First-principles data

| compound | symmetry | system | method | ²⁷Al C<sub>Q</sub> [MHz] | net spin within the atom's Voronoi cell [electrons] |
|---|---|---|---|---|---|
| α-Al<sub>2</sub>O<sub>3</sub> | R-3c | P<sub>O</sub> defect, charge 0, spin 1/2, about C2 symmetry, nucleus: Al with 5 O at 1.79 to 2.14 Å and 1 P at 2.24 Å, 2.24 Å from the atom with the most spin, mean of 2 alike | r2SCAN on HSE06 geometries | -11.8 | 0.040 |